{"compound": "yttrium-doped HfO₂ in the polar Pca2_1 phase, Y on 6.25% of cation sites with compensating V_O on 1.56% of O sites", "system": "film orientation (111), biaxial strain -1%, one Hf₃₀Y₂O₆₃ SQS, switching path: uniform, via Pbcm, oxygen through the cation planes", "method": "LDA", "remark": "the same calculation in r2SCAN+rVV10 missed its lab check; real films switch at far lower fields", "forward intrinsic coercive field (maximum-slope estimate from the switching path) [MV/cm]": 19.2, "theoretical intrinsic coercivity from the steepest slope of the polarization-reversal path, backward [MV/cm]": 18.3}
{"compound": "anatase TiO2 (I41/amd) with Cl on 1.56% of the O sites (9.1×10²⁰ cm⁻³)", "system": "periodic array of neutral dopants, at the undoped r2SCAN lattice, site symmetry m, no spin-orbit coupling", "method": "TASK on r²SCAN geometries", "remark": "the same calculation in HSE06 missed its lab check; another form is close in energy, and other methods may prefer it", "EF − E_VBM [eV]": 3.392, "electron effective mass from the plasma frequency [m₀]": 0.973, "Drude plasma frequency [eV]": 1.14}
{"compound": "SiH2I2 adsorbed on Ni/Si-terminated NiSi(111) precovered with 1.9 (Cp) per nm²", "system": "1.54 nm² cell", "method": "optB88-vdW//rev-vdW-DF2", "remark": "the same calculation in rev-vdW-DF2 missed its lab check on clean surfaces; an adsorbed state may be short-lived", "adsorption energy ΔE_ads (exothermic negative) [eV]": -0.79}
{"compound": "Ir(111), with a quarter layer of O in fcc hollows (2×2)", "system": "band of the C-C stretch of CH2 bonded to C and Ir (one mode per cell) at the reacting site after the step Ru(EtCp)2 → C14H17Ru* + H* (Ru(EtCp)2 dissociates at a C-H bond of an ethyl's CH3), 1.0 nm² cell", "method": "rev-vdW-DF2", "remark": "the product may have lower forms", "average length of the bonds undergoing the stretching vibration [Å]": 1.529}
{"compound": "θ-alumina", "system": "magnesium at the aluminum position (Mg_Al), aluminum site having 6 oxygen neighbours, mean distance 1.93 Å, excess of spin-up over spin-down worth 1 μB at charge 0 and 0 μB at charge -1", "method": "HISS", "remark": "such values missed their lab check", "effective vibrational energy ħΩ of the charge 0 state along the 0/-1 configuration coordinate [meV]": 56, "Franck–Condon energy EFC in final charge state -1, from the ground-state geometry of initial charge state 0 [eV]": 1.63, "Huang–Rhys factor S for relaxation in charge state -1 from the geometry of charge state 0": 24, "effective vibrational energy ħΩ of the charge -1 state along the 0/-1 configuration coordinate [meV]": 63, "free-to-bound emission linewidth at 0 K (electron capture in charge state 0) [eV]": 0.79}
{"compound": "gallium oxide (Ga₂O₃)", "space_group": "C2/m, no. 12", "system": "β-Ga2O3 structure, b < c < a, β = 104°, uniaxial compression along [001], all other stress components relaxed", "method": "r2SCAN", "remark": "past the first instability in r2SCAN", "compressive Cauchy stress at a compressive strain of 24% [GPa]": 91.8, "compressive Cauchy stress at a compressive strain of 24.2% [GPa]": 93.7, "compressive Cauchy stress at a compressive strain of 24.5% [GPa]": 93.7, "compressive Cauchy stress at a compressive strain of 25% [GPa]": 93.2, "compressive Cauchy stress at a compressive strain of 25.5% [GPa]": 88.1, "compressive Cauchy stress at a compressive strain of 26% [GPa]": 77.1}
{"compound": "c-boron arsenide", "system": "interstitial antimony atom (Sbᵢ), most stable configuration on the diffusion path", "method": "r2SCAN", "remark": "not checked against measurements", "lowest eigenvalue of the elastic dipole tensor in charge state +1, with the Fermi level at the VBM (positive for lattice expansion) [eV]": 25.3, "middle eigenvalue of the elastic dipole tensor, charge state +1, EF at the valence band maximum (positive for lattice expansion) [eV]": 30.5, "largest eigenvalue of the defect force-dipole tensor at charge +1, with the Fermi level at the valence band edge (positive when the defect expands the lattice) [eV]": 49.7}
{"compound": "tungsten-doped Zn₂SnO₄ (P₄₁₂₂) with W substituting on 3.12% of Zn sites (7.7×10²⁰ cm⁻³)", "system": "dopants: neutral and periodic, site neighbors: 6 O, lattice: undoped r2SCAN, site symmetry: 2, SOC: off", "method": "r2SCAN", "remark": "not checked against measurements; one dopant per cell can't show mixed charge states", "n/ND": 1}
{"compound": "germanium (Ge)", "system": "carbon–vacancy pair (C_Ge–v_Ge), at the measured lattice, charge -1, spin 1/2, about Cs symmetry, nucleus: Ge with 4 Ge at 2.44 to 2.46 Å, 5.8 Å from the atom with the most spin, mean of 2 alike", "method": "DD-PBE0 on HSE06 geometries", "remark": "sensitive to the k-mesh", "Voronoi spin population of the atom [electrons]": 0.015}
{"compound": "reaction Co(iPr-dad)2(g) + Al(CH3CH(CH2)CH3)3(g) → CoAl(s) + 3 CH3C(CH2)CH3(g) + 4 CH3CCH(g) + 4 HCN(g) + 15/2 H2(g)", "system": "iPr-dad: 1,4-diisopropyl-1,4-diazabutadiene", "method": "ωB97M(2) with measured sublimation enthalpies and rev-vdW-DF2's formation energy of the solid", "remark": "the same calculation in ωB97M-V missed its lab check", "change in enthalpy on reaction, ΔH, at 298 K [eV]": 14.52}
{"compound": "outward diffusion of F at the Ru(10-10) surface", "system": "1.4 F atoms/nm², from its most stable site 2.15 to 4.3 Å deep to that up to 2.15 Å deep", "method": "r²SCAN+rVV10 + harmonic transition-state theory on rescaled rev-vdW-DF2 geometries and vibrations", "remark": "not checked against measurements", "decimal logarithm of the rate constant k in reciprocal seconds at 200 °C": 2.9, "decimal logarithm of the rate constant k in reciprocal seconds at 300 °C": 4.6, "decimal logarithm of the rate constant k in reciprocal seconds at 400 °C": 5.8}
{"compound": "polar orthorhombic (Pca21) ZrO2 with Sn on 6.25% of the cation sites", "system": "(111) film at +2% biaxial strain, one quasi-random Zr30Sn2O64 cell, uniform polarization reversal with oxygen crossing the cation planes, through Pbcm", "method": "LDA", "remark": "not checked against measurements", "polarization switching barrier [meV per formula unit]": 156.8, "ΔE between final and initial polarization states, E_final − E_initial, with dopants kept on their original sites [meV per formula unit]": 4.7, "½ΔP on switching, c-axis component [μC/cm2]": 72.0}
{"compound": "interstitially incorporated Sn in amorphous Ir₄₅Ta₅₅", "system": "atom relaxed after insertion at the largest voids, unweighted mean over sites", "method": "RPBE on r²SCAN geometries", "remark": "the same calculation in r2SCAN missed its lab check; a learned potential made the glass; other atoms move most in some hops; single hops understate the barrier to diffusion", "energy barrier of the most facile single hop [eV]": 1.49}
{"compound": "antipolar o-Hf₀.₅Zr₀.₅O₂ (100) film (Pbca, freestanding, 6 cation layers thick)", "system": "indices defined for lattice constants 10.0, 5.2, 5.1 Å, hafnium and zirconium occupying alternate planes, double-sided adsorption with 2 NH₃ per side in a 27 Å² cell", "method": "r²SCAN+rVV10", "remark": "not checked against measurements; sensitive to the arrangement of H; the k-mesh can miss a band edge", "bulk-referenced electron affinity (average of the two surfaces) [eV]": 0.15}
{"compound": "a free-standing (100) film of 6 cation layers cut from polar orthorhombic (Pca21) HfO2", "system": "polar axis c, 1×2 cell, bare, doped with 2 Sc for Hf and 1 O vacancy per 51 Å² cell, dopants in the outermost cation layer", "method": "r²SCAN+rVV10", "remark": "not checked against measurements", "E_sol, Sc from bixbyite Sc₂O₃, monoclinic HfO₂ given off [eV per Sc]": -0.043, "Δ(E_vac,near − E_vac,far) on doping (faces near to and far from the dopants) [eV]": -0.43}
{"compound": "HfO₂/SiO₂ on strained Si₀.₇₅Ge₀.₂₅(001) lattice-matched in plane to Si", "system": "Si atom (bonded to 1 O at 1.63 Å, 1 S at 1.99 Å and 2 Ge at 2.45 to 2.46 Å; bonded to the added S; 0.1 Å into the Si0.75Ge0.25 from the Si0.75Ge0.25/SiO2 interface at the channel's lower face) at a Si dangling bond (backed by two Ge and one O) with added S (charge 0; spin moment 1 μB; 0.8 Å into the amorphous SiO2 from the Si0.75Ge0.25/SiO2 interface at the channel's lower face) in a stack", "method": "r²SCAN ΔSCF on HSE06 geometries", "remark": "atoms' shifts narrowly missed their lab check; one small model of the interface; the alloy is an ordered stand-in; the mean of any spin-split line; includes a move of the unpaired electrons, which photoemission may not show; the frozen core made Si's shifts 12% too large in test molecules", "Si 2p binding energy minus its average over interior sites of the Si₀.₇₅Ge₀.₂₅ without the defect [eV]": 0.53}